A Zn substitutional in fcc Ti (on 1 of 27 sublattice sites) was studied in GGA-PBE, where its unit cell dimension a equals 4.097 Å, its average nearest-neighbor distance at the 12-coordinate dopant site equals 2.915 Å and its relative change in mean atomic volume equals -0.556 %.

Within GGA-PBE, ordered Al0.5Ga0.5As(1 1 0) (P4/mmm) (10.7 Å thin film) is found to have a D(E) averaged from about 0.2 eV below to about 0.2 eV above EF of 0.517 states/eV per atom.

Within PET-MAD-S 1.6 (machine-learned potential), a neutral S vacancy in Hg2SSe (P3m1) (36-atom cell, from the pure elements) is found to have a ΔEf of 1.29 eV.

Within GGA-PBE, ordered Hf0.25Zr0.5Ti0.25O2 (Cmmm) is found to have an average volume per atom of 12.4 Å^3/atom.

Within GGA-PBE, a Bi dopant on a Mn site in MnZrO3 (R3c) (on 1 of 8 sublattice sites) (remark: doubtful: the moment doesn't fit the electron count, so bands are partly filled on this k-mesh) is found to have a M_tot per cell of 4.39 Bohr magnetons and a largest local magnetic moment (spin contribution) of 3.962 Bohr magnetons.

Within r²SCAN, neutral B in an interstitial position in TiCoGe (P31m) (calculated in a cell of 27 atoms) is found to have a D(E) averaged from about 0.4 eV below to about 0.4 eV above EF of 0.603 states/eV per atom, a spin polarization near the Fermi level of -1.67 %, a M_tot per cell of 8.228 Bohr magnetons and a largest local magnetic moment (spin contribution) of 1.133 Bohr magnetons.

rutile GeO2(0 0 1) (7.3 Å thin film) was studied in GGA-PBEsol, where its ionisation energy equals 7.08 eV.

NbMoCo2Si2 (Pmn21) was studied in WC (remark: doubtful: the average over energy may be far from the value at the Fermi level itself, and can even change the other way), where its D(E) averaged from about 0.4 eV below to about 0.4 eV above EF equals 0.653 states/eV per atom.

Within revPBE, YInSc4AlN7 (Imm2) is found to have a hole conductivity effective mass (directional harmonic mean) of 0.426 m0.

Within GGA-PBEsol, the (0001) surface of η-TiNi3 (P63/mmc) (10.3 Å film) (remark: doubtful) is found to have a D(E) averaged from about 0.2 eV below to about 0.2 eV above EF of 0.519 states/eV per atom.

Within GGA-PBE, a neutral Si-on-Ge antisite (site 4 of 4) in ordered Ge0.8Si0.2 (C2/m) (30-atom supercell, Si-rich conditions) is found to have a ΔEf of 0.05 eV.

Cu substituting for Mn (site 1 of 2) in Mn3O4 (I41/amd) (1 in 12) was studied in GGA-PBE (remark: not the ground state), where its unit cell dimension a equals 5.822 Å, its length of lattice vector c equals 9.376 Å, its average nearest-neighbor distance at the 4-coordinate dopant site equals 2.041 Å and its relative change in mean atomic volume equals -2.368 %.